First-principles data

formula  symmetry  functional  result
FeNiAl2  P4/mmm  LDA  DOS near EF (about ±0.2 eV) 0.577 states/eV per atom; average band velocity magnitude at EF 3.099 10⁵ m/s
Pt2Ga5  R-3m  BEEF-vdW  DOS near EF (about ±0.2 eV) 0.352 states/eV per atom